First-principles data

Compound  Case  Theory  Remark  Segregation energy from the same sort of site in bulk CuAl2 (negative if bound) (most stable site) [eV]
(112) symmetric tilt grain boundary about the [11̄0] axis in θ-CuAl₂, with Ni replacing Cu  1.21 solute atoms per nm²  r2SCAN  not checked against measurements; may include another fault beside the boundary; a lower structure may exist  -0.29